Simulation summary

Task: estimate the DFT (r2SCAN) result for migration of the Al interstitial in 4H-SiC [P6_3mc] (path: the lowest for long-range travel within one plane, charge +1) (remark: a rival form or path lies close; not checked against measurements).
Answer: migration volume (positive if pressure raises the barrier) 0.9 Å^3, strain derivative of the migration barrier for biaxial strain in the (001) plane (tensile positive) -154 meV/%, smallest signed change in migration barrier per unit tensile strain over all orientations, uniaxial stress along [100] -158 meV/% and maximum strain derivative of the migration barrier over orientations, uniaxial stress along [100] (tensile strain positive) 69 meV/%

Task: estimate the DD-RSH-CAM result for a K_i center in molybdite (MoO3) (remark: a lower state may be missing; the carriers may be the host's own; a further charge may be stable; this method missed its lab check).
Answer: maximum stable charge state 1 e and lowest stable charge state 0.00 e